Calculated properties

NiAl(111) grown on Zn$_3$Mo$_2$O$_9$(001) was studied in r2SCAN+rVV10 (remark: this method failed a lab check: work of separation), where its work of separation (WoS) equals 2.07 J/m^2.
the TiAl(101)/OsO$_2$(110) interface was studied in r2SCAN+rVV10 (remark: this method failed its lab check), where its interfacial cleavage energy equals 4.07 J/m^2, its interfacial work of adhesion (bounded above by 2γ of the metal) equals 4.07 J/m^2 and its Young–Dupré contact angle equals 8 deg.